Formula	Symmetry	Method	Result
C6H14N8O2	#15	r²SCAN+rVV10	number of electrons in occupied 2p states per C atom 2.9; occupied C 2p band centre relative to the VBM -3.66 eV; number of electrons in occupied 1s states per H atom 0.6; occupied H 1s band centre relative to the VBM -4.47 eV; number of electrons in occupied 2p states per O atom 5.1; occupied O 2p band centre relative to the VBM -2.61 eV
K3Mn2O8	C2/m	r²SCAN+U	number of electrons in occupied 3p states per K atom 6.0; EF-referenced center of mass of the occupied K 3p partial DOS -12.56 eV; number of electrons in occupied 3d states per Mn atom 4.7; EF-referenced center of mass of the occupied Mn 3d partial DOS -5.73 eV; number of electrons in occupied 2p states per O atom 4.7; EF-referenced center of mass of the occupied O 2p partial DOS -3.67 eV
La3Mg2Zn7	#166	DFT-r2SCAN	number of electrons in occupied 5d states per La atom 3.0; EF-referenced center of mass of the occupied La 5d partial DOS -1.71 eV; number of electrons in occupied 4f states per La atom 0.2; EF-referenced center of mass of the occupied La 4f partial DOS -1.04 eV; number of electrons in occupied 3d states per Zn atom 10; EF-referenced center of mass of the occupied Zn 3d partial DOS -7.22 eV
RbPu3F10	#12	r²SCAN+U	number of electrons in occupied 4p states per Rb atom 5.9; occupied Rb 4p band centre relative to the VBM -10.95 eV; number of electrons in occupied 6d states per Pu atom 0.9; occupied Pu 6d band centre relative to the VBM -6.31 eV; number of electrons in occupied 5f states per Pu atom 5.2; occupied Pu 5f band centre relative to the VBM -0.83 eV
Eu3Ni6Si2	#229	DFT-r2SCAN	number of electrons in occupied 3p states per Si atom 2.9; EF-referenced center of mass of the occupied Si 3p partial DOS -3.62 eV
C18H18O5	C2	r²SCAN+rVV10	number of electrons in occupied 2p states per C atom 2.7; occupied C 2p band centre relative to the VBM -5.11 eV; number of electrons in occupied 1s states per H atom 0.7; occupied H 1s band centre relative to the VBM -5.69 eV; number of electrons in occupied 2p states per O atom 4.5; occupied O 2p band centre relative to the VBM -3.92 eV
CsAcSnS3	#11	r²SCAN+rVV10	number of electrons in occupied 5p states per Cs atom 6.0; occupied Cs 5p band centre relative to the VBM -8.41 eV; number of electrons in occupied 6d states per Ac atom 1.7; number of electrons in occupied 5f states per Ac atom 0.5; occupied Ac 5f band centre relative to the VBM -2.54 eV; number of electrons in occupied 5s states per Sn atom 1.6
Ba2PtAu3Ga4	P-4m2	DFT-r2SCAN	number of electrons in occupied 4s states per Ga atom 1.5; EF-referenced center of mass of the occupied Ga 4s partial DOS -6.17 eV; number of electrons in occupied 4p states per Ga atom 2.4; EF-referenced center of mass of the occupied Ga 4p partial DOS -3.00 eV